Calculated properties

r²SCAN+rVV10 gives the Bi2Ba2O2S3 (001) surface (space group C2/m, monoclinic) (terminated by a half layer of S over Bi, from the bulk band edges) an EA of 3.37 eV.

HSE predicts that a pair made of interstitial F and a substitutional N dopant in diamond-cubic germanium has a binding energy Eb for N_Ge^+ + F_i^- → (N_Ge–F_i)^0 (positive = bound) of 1.30 eV.

r²SCAN with HSE06 band edges predicts that a N-site vacancy in ordered Ga0.5Al0.5N (space group I-42d, tetragonal) has a photoluminescence linewidth at 300 K for recombination of a valence-band hole with the defect in charge state 0 of 0.54 eV.

r²SCAN predicts that a neutral La-site vacancy in Ni2La3B2N3 (space group I4/mmm, tetragonal) (site 4e at 0 0 0.37, La-rich) has a defect formation enthalpy ΔHf of 3.85 eV.

r²SCAN predicts that a (100) slab of praseodymium rhodium germanide PrRhGe3 (space group I4mm, tetragonal) (terminated by PrRhGe3 over PrRhGe3) has a mean of the two principal surface stresses (tension positive) of 2.4 N/m.

r²SCAN with HSE06 band edges gives Tb-site Zr in terbium copper antimonide Tb3Cu3Sb4 (space group I-43d, cubic) (in the growth that favours it most) (remark: further charges may be stable) a formation energy (EF = Eg/2) of 0.47 eV.

r²SCAN predicts that a (120) slab of lead aluminate (PbAl2O4) (space group Ama2, orthorhombic) (terminated by a half layer of O over O and Al) has a Δz of surface O (positive away from the slab center) of -0.12 Å.

HSE gives F on O's site in HoAsO4 (space group I41/amd) (remark: 4f levels left out) a (−/+) transition level above the valence band of 3.68 eV and a (−/+) transition level below the conduction band of 2.40 eV.